Simulation summary

Task: estimate the DFT-HSE06 result for the Ba 3d5/2 photoelectron line of barium copper scandium selenide (BaCuScSe3) (space group Cmcm).
Answer: binding energy from the valence band top 775.78 eV